NbBAsO (No. 129) | GGA-PBEsol | formation enthalpy: -0.29 eV/atom